We ran r2SCAN on HSE06 geometries on a vacancy of Ga next to interstitial H in zinc-blende GaAs (F-43m) (charge -1, spin 1/2, about Cs symmetry, nucleus: As with 3 Ga at 2.43 to 2.46 Å, with the most spin, mean of 2 alike) (remark: probably depends on the cell's size; the isotropic part lacks core polarization; in a test radical the isotropic part was over 25% off the all-electron value) and found that its isotropic hyperfine coupling to arsenic-75 is 281 MHz and its ⁷⁵As anisotropic HFCC (A∥ − A_iso)/2 is 75.5 MHz. We ran HSE06 on the (As_Si + H_i) complex in α-quartz SiO2 (P3_221) (charge +1, spin 1/2, about C1 symmetry, nucleus: As with 4 O at 1.71 to 2.20 Å, part of the defect and with the most spin) (remark: this charge is never the stable one; the isotropic part lacks core polarization; in a test radical the isotropic part was over 25% off the all-electron value) and found that its isotropic hyperfine coupling to arsenic-75 is 4126 MHz and its ⁷⁵As anisotropic HFCC (A∥ − A_iso)/2 is 114 MHz.